Within DFT-PBEsol, the point defect Zr_Ti in TiCoAs (space group Pnma, orthorhombic) (1 in every 8 substituted) is found to have a unit cell dimension a of 6.191 angstrom, a b lattice parameter of 3.681 angstrom, a unit cell dimension c of 6.997 angstrom, an average distance from the dopant site to its 11 nearest neighbors of 2.763 angstrom and a relative variation of the volume per atom of 1.716 %.